Calculated properties

With GGA-PBEsol, we obtain for rhombohedral Li2NbAsO6 (space group R3, no. 146) (uniaxial strain ∥ [0001]: -1.5%) an effective mass of electrons of 1.13 m_e.